DFT results

Compound  Symmetry  System  measured  Theory  Remark  Surface energy σ [J/m2]
Al1 Mn1 Ru1 Ti1 (110) surface  F-43m  8.4 Å film  -  PET-OMat-S (machine-learned potential)  -  2.1
C1 N1 Nb1 Ti1 (110) surface  C2/m  7.8 Å film  -  vdW-DF3-opt1  doubtful: it includes the strain energy of another functional's geometry  2.6
Au1 Sc1 Y2 (010) surface  Imm2  12.7 Å film  -  GGA-PBEsol  -  1.1
Cu5 Sc6 Zn1 (010) surface  Cmmm  13.7 Å film  -  r2SCAN meta-GGA  -  1.4
Ru1 Sc2 Zn4 (100) surface  P4/nmm  6.7 Å film  -  GGA-PBEsol  -  1.6
Fe5 Sc1 Ta4 (101) surface  P4/mmm  8.9 Å film  -  r2SCAN meta-GGA  doubtful  2.8
Ag1 Zn2 Zr1 (110) surface  Fm-3m  6.8 Å film  -  r2SCAN meta-GGA  -  1.5
Be6 Ni1 Zn1 (11-20) surface  R-3m  5.5 Å film  -  r2SCAN+rVV10  -  2.0
Ga1 In1 S2 (010) surface  P21/m  5.5 Å film  -  r2SCAN+rVV10  -  0.4
Al1 Ba1 Mg1 Pd1 (11-20) surface  R3m  8.9 Å film  -  GGA-PBEsol  -  0.8
Sr2PbO4-type Cd2SnO4 (010) surface  -  9.9 Å film  -  HSE06 hybrid DFT  -  0.9
As1 Cr1 Pd1 (001) surface  Pnma  11.3 Å film  -  GGA-PBEsol  -  1.4
Ti4AuIn3  P4/mmm  (110) surface, 4.2 Å film  -  r2SCAN meta-GGA  -  1.4
bcc Ta (311) surface  -  4.5 Å film  Ta (bcc, Im-3m): mean surface energy 2.8 J/m²  r2SCAN meta-GGA  -  2.9
As2 B1 Ga2 Sb1 (100) surface  Imm2  7.8 Å film  -  r2SCAN meta-GGA  -  0.7
Sn1 V1 (101) surface  I4/mmm  12.4 Å film  -  r2SCAN meta-GGA  -  1.5